Simulation summary

* amorphous In-Ga-Zn-O (In:Ga:Zn = 1:1:4), H atom (neighbours Zn at 1.76 Å (which has 4 O), Zn at 1.88 Å (5 O); nearest O at 2.26 and 2.57 Å) at interstitial H (charge 0; as H on metal; nearest metals Zn at 1.8 Å, Zn at 1.9 Å, Zn at 2.9 Å, Zn at 2.9 Å and Ga at 3.2 Å): HSE06 on r²SCAN geometries (remark: a learned potential made the glass; this form is never the stable one in HSE06) ¹H isotropic hyperfine coupling constant 876 MHz, A_min(¹H) (hyperfine principal value of smallest magnitude) 874 MHz, A_mid(¹H) (hyperfine principal value of intermediate magnitude) 876 MHz, largest-magnitude eigenvalue of the ¹H hyperfine matrix 877 MHz